DFT results

Task: estimate the r2SCAN result for Rh$_6$In$_2$C [No. 225].
Answer: elastic stiffness C11 300 GPa, elastic stiffness C12 185 GPa and elastic stiffness C44 115 GPa

Task: estimate the r2SCAN result for CuAsSe [No. 60].
Answer: elastic stiffness C11 123 GPa, elastic stiffness C12 50.0 GPa, elastic stiffness C13 40.5 GPa, elastic stiffness C22 113 GPa, elastic stiffness C23 39.7 GPa and elastic stiffness C33 116 GPa